Computed values

- bare InAs(111)B surface in its (2×2) phase, neutral Al atom on In's site, 1.92 nm² surface cell: HSE06-D3(BJ)//r²SCAN+rVV10 (remark: r2SCAN+rVV10 missed its lab check) segregation energy from the 6th to the 2nd atomic layer, negative if favorable -0.12 eV, segregation energy to the 4th atomic layer from the 6th (negative = energetically favored) 0.09 eV
- bare GaAs(111)B surface in its (2×2) phase, neutral Ge atom on Ga's site, 1.66 nm² surface cell: RPBE//r²SCAN+rVV10 (remark: r2SCAN+rVV10 missed its lab check; includes a rearrangement of the surface; its electronic state is in doubt) segregation energy from the 6th to the 2nd atomic layer, negative if favorable -0.34 eV
- Cl-covered Ge(110), neutral Se atom on Ge's site, 1.36 nm² cell: HSE06-D3(BJ)//r²SCAN+rVV10 (remark: r2SCAN+rVV10 missed its lab check; includes the strain of a crowded layer; the dopant has lost some of that site's bonds) segregation energy from the 6th to the 2nd atomic layer, negative if favorable -1.04 eV
- bare InAs(111)B surface in its (2×2) phase, neutral Si atom on In's site, 1.92 nm² surface cell: RPBE//r²SCAN+rVV10 (remark: r2SCAN+rVV10 missed its lab check) segregation energy from the 6th to the 2nd atomic layer, negative if favorable -0.35 eV, segregation energy to the 4th atomic layer from the 6th (negative = energetically favored) 0.08 eV